DFT-r2SCAN gives Ti2N2ICl (Pmm2) an average volume per atom of 19.4 Å³ per atom. DFT-r2SCAN gives LaNaRb$_{2}$Sb$_{2}$ (No. 72) an average volume per atom of 42.5 Å³ per atom.